First-principles data

Sc2FeAl4Ge2(100) surface (I4/mmm, tetragonal) (8.0 Å thin film) was studied in r²SCAN (remark: doubtful), where its surface energy per unit area equals 1.44 J/m².